- a C dangling bond (backed by three Si) near the interface of SiO2 on the polar faces of 4H-SiC, 0.8 Å into the 4H-SiC from interface 2, the C face, (000-1), of 4H-SiC against SiO2, total charge 0, reaction: C• + HF → C-F + H: HSE06 + transition-state theory with a kT/h prefactor (remark: one path at one site in one model; not checked against measurements) log10(k_f/s⁻¹) with zero-point energy correction at 125 °C -17.7, log10(k_f/s⁻¹) with zero-point energy correction at 400 °C -5.0, decadic logarithm of the ZPVE-corrected rate constant of the reverse reaction in s⁻¹ at 125 °C -1.1, decadic logarithm of the ZPVE-corrected rate constant of the reverse reaction in s⁻¹ at 400 °C 4.9